crystal; symmetry; functional; remark; result
GaPSeS₃; P1; r2SCAN; signs depend on the cell's orientation; "piezoelectric stress coefficient (e11) 0.02 C/m²; piezoelectric stress coefficient (e12) 0.00 C/m²; piezoelectric stress coefficient (e13) 0.00 C/m²; piezoelectric stress coefficient (e14) 0.03 C/m²; piezoelectric stress coefficient (e15) 0.06 C/m²; piezoelectric stress coefficient (e16) 0.01 C/m²"
LaPdSbO6; P312; r2SCAN; signs depend on the cell's orientation; "piezoelectric stress coefficient (e14) -0.10 C/m²; piezoelectric stress coefficient (e22) -0.42 C/m²"
BaGeB2Se6; P1; r2SCAN; signs depend on the cell's orientation; "piezoelectric stress coefficient (e31) 0.07 C/m²; piezoelectric stress coefficient (e32) 0.10 C/m²; piezoelectric stress coefficient (e33) 0.61 C/m²; piezoelectric stress coefficient (e34) 0.05 C/m²; piezoelectric stress coefficient (e35) 0.22 C/m²; piezoelectric stress coefficient (e36) 0.15 C/m²"
Ag₂AsPSe₄; P1; r²SCAN+rVV10 and r²SCAN; signs depend on the cell's orientation; "piezoelectric stress coefficient (e21) -0.11 C/m²; piezoelectric stress coefficient (e22) -0.25 C/m²; piezoelectric stress coefficient (e23) -0.16 C/m²; piezoelectric stress coefficient (e24) 0.01 C/m²; piezoelectric stress coefficient (e25) -0.02 C/m²; piezoelectric stress coefficient (e26) 0.05 C/m²"
ordered Hg₀.₂₅Zn₀.₇₅S; Pmn2₁; r2SCAN; signs depend on the cell's orientation; "piezoelectric stress coefficient (e15) -0.18 C/m²; piezoelectric stress coefficient (e24) -0.18 C/m²; piezoelectric stress coefficient (e31) -0.23 C/m²; piezoelectric stress coefficient (e32) -0.23 C/m²; piezoelectric stress coefficient (e33) 0.29 C/m²"
Sc₄Zr₃O₁₂; P1; r2SCAN; signs depend on the cell's orientation; "piezoelectric stress coefficient (e21) 0.06 C/m²; piezoelectric stress coefficient (e22) 0.05 C/m²; piezoelectric stress coefficient (e23) -0.08 C/m²; piezoelectric stress coefficient (e24) -0.03 C/m²; piezoelectric stress coefficient (e25) 0.02 C/m²; piezoelectric stress coefficient (e26) 0.03 C/m²"
layered perovskite La₂Ti₂O₇; P2₁; r2SCAN; signs depend on the cell's orientation; "piezoelectric stress coefficient (e14) -0.19 C/m²; piezoelectric stress coefficient (e16) -1.00 C/m²; piezoelectric stress coefficient (e21) -1.49 C/m²; piezoelectric stress coefficient (e22) -4.24 C/m²; piezoelectric stress coefficient (e23) 0.00 C/m²; piezoelectric stress coefficient (e25) -0.06 C/m²"
BiRuO4; Pc; r²SCAN and PBEsol+U; signs depend on the cell's orientation; "piezoelectric stress coefficient (e31) 1.54 C/m²; piezoelectric stress coefficient (e32) 0.45 C/m²; piezoelectric stress coefficient (e33) 0.10 C/m²; piezoelectric stress coefficient (e35) -0.84 C/m²"
NiTiTaO₆; P4₂nm; r²SCAN+U and HSE06; signs depend on the cell's orientation; "piezoelectric stress coefficient (e15) 0.10 C/m²; piezoelectric stress coefficient (e31) -0.08 C/m²; piezoelectric stress coefficient (e33) 0.13 C/m²"
Ba₂MnSe₂F₂; P-4m2; r²SCAN and HSE06; signs depend on the cell's orientation; "piezoelectric stress coefficient (e15) 0.07 C/m²; piezoelectric stress coefficient (e31) 0.11 C/m²"
HgZnSe2; Pna21; r²SCAN+rVV10 and r²SCAN; signs depend on the cell's orientation; "piezoelectric stress coefficient (e15) 0.17 C/m²; piezoelectric stress coefficient (e24) 0.16 C/m²; piezoelectric stress coefficient (e31) 0.23 C/m²; piezoelectric stress coefficient (e32) 0.24 C/m²; piezoelectric stress coefficient (e33) -0.29 C/m²"
wurtzite-stannite Cu₂MgSiS₄; -; r2SCAN; signs depend on the cell's orientation; "piezoelectric stress coefficient (e15) -0.10 C/m²; piezoelectric stress coefficient (e24) -0.12 C/m²; piezoelectric stress coefficient (e31) -0.19 C/m²; piezoelectric stress coefficient (e32) -0.16 C/m²; piezoelectric stress coefficient (e33) 0.37 C/m²"
Ag₂AlBSe₄; I-4; r2SCAN; signs depend on the cell's orientation; "piezoelectric stress coefficient (e14) 0.42 C/m²; piezoelectric stress coefficient (e15) -0.05 C/m²; piezoelectric stress coefficient (e31) -0.09 C/m²; piezoelectric stress coefficient (e36) -0.03 C/m²"
ZrW₂O₈; Pmn2₁; r2SCAN; signs depend on the cell's orientation; "piezoelectric stress coefficient (e15) 0.40 C/m²; piezoelectric stress coefficient (e24) 0.12 C/m²; piezoelectric stress coefficient (e31) 0.45 C/m²; piezoelectric stress coefficient (e32) 0.15 C/m²; piezoelectric stress coefficient (e33) 0.43 C/m²"
MgHg₂Te₃; Cmc2₁; r²SCAN+rVV10 and r²SCAN; signs depend on the cell's orientation; "piezoelectric stress coefficient (e15) -0.10 C/m²; piezoelectric stress coefficient (e24) -0.11 C/m²; piezoelectric stress coefficient (e31) -0.11 C/m²; piezoelectric stress coefficient (e32) -0.11 C/m²; piezoelectric stress coefficient (e33) 0.08 C/m²"
MnIn₂GaO₆; P1; r²SCAN+U and HSE06; signs depend on the cell's orientation; "piezoelectric stress coefficient (e21) -0.02 C/m²; piezoelectric stress coefficient (e22) -0.22 C/m²; piezoelectric stress coefficient (e23) -0.17 C/m²; piezoelectric stress coefficient (e24) -0.25 C/m²; piezoelectric stress coefficient (e25) -0.01 C/m²; piezoelectric stress coefficient (e26) 0.18 C/m²"
Cd₂Zn₂TeSe₃; C2; r²SCAN+rVV10 and r²SCAN; signs depend on the cell's orientation; "piezoelectric stress coefficient (e34) -0.09 C/m²; piezoelectric stress coefficient (e36) -0.07 C/m²"
Sb₂O(SO₄)₂; P4₁2₁2; r2SCAN; signs depend on the cell's orientation; piezoelectric stress coefficient (e14) -0.29 C/m²
MgMn2Si4O12; C2; r²SCAN+U and HSE06; signs depend on the cell's orientation; "piezoelectric stress coefficient (e34) -0.04 C/m²; piezoelectric stress coefficient (e36) -0.24 C/m²"
KMn(CO₃)F; P-6c2; r²SCAN+U and HSE06; signs depend on the cell's orientation; piezoelectric stress coefficient (e22) -0.15 C/m²
Pb2Sb2O7; Ima2; r2SCAN; signs depend on the cell's orientation; "piezoelectric stress coefficient (e15) 0.35 C/m²; piezoelectric stress coefficient (e24) 0.22 C/m²; piezoelectric stress coefficient (e31) 0.27 C/m²; piezoelectric stress coefficient (e32) 0.37 C/m²; piezoelectric stress coefficient (e33) 0.09 C/m²"
Sr₃CaNi₂W₂O₁₂; P1; r²SCAN+U and HSE06; signs depend on the cell's orientation; "piezoelectric stress coefficient (e21) 0.06 C/m²; piezoelectric stress coefficient (e22) 0.12 C/m²; piezoelectric stress coefficient (e23) -0.05 C/m²; piezoelectric stress coefficient (e24) -0.13 C/m²; piezoelectric stress coefficient (e25) -0.02 C/m²; piezoelectric stress coefficient (e26) -0.03 C/m²"
zinc-blende Ge₀.₅Si₀.₅; -; r2SCAN; signs depend on the cell's orientation; piezoelectric stress coefficient (e14) 0.04 C/m²
Mg3HgS4; Pmn21; r2SCAN; signs depend on the cell's orientation; "piezoelectric stress coefficient (e15) 0.24 C/m²; piezoelectric stress coefficient (e24) 0.23 C/m²; piezoelectric stress coefficient (e31) 0.27 C/m²; piezoelectric stress coefficient (e32) 0.27 C/m²; piezoelectric stress coefficient (e33) -0.50 C/m²"